First-principles data

crystal  symmetry  system  theory  remark  result
amorphous InGaZnO4  -  Ga atom (bonded to 4 O; 3.16 Å from the defect) at an O vacancy (charge +2; the missing O was bonded to 1 In, 1 Ga and 1 Zn; nearest metals Ga at 2.3 Å, In at 2.5 Å, Zn at 2.7 Å, Ga at 2.7 Å and Ga at 3.2 Å)  DFT-r2SCAN  not checked against measurements; a learned potential made the glass; without the cell's charged background, about 0.2 eV higher per unit of positive charge; with the core hole its sign may differ  initial-state gallium 1s core-electron binding energy minus its mean value in the film without defects 0.08 eV; initial-state gallium 1s core-electron binding energy minus that of the same atom without the defect 0.14 eV
α-quartz SiO2  P3221  Sn on Si's site next to interstitial O, charge -2  DFT-r2SCAN  such values missed their lab check; the frozen core may make Si's shifts 10 to 20% too large  initial-state Si 2p core-level binding energy shift relative to the pristine crystal for an atom 2.2 Å from the defect center -2.46 eV; initial-state Si 2p core-level binding energy shift relative to the pristine crystal for an atom 2.9 Å from the defect center -1.92 eV; initial-state Si 2p core-level binding energy shift relative to the pristine crystal for an atom 3.2 Å from the defect center -1.95 eV; initial-state Si 2p core-level binding energy shift relative to the pristine crystal for an atom 3.6 Å from the defect center -1.76 eV; initial-state Si 2p core-level binding energy shift relative to the pristine crystal for an atom 4.2 Å from the defect center -1.63 eV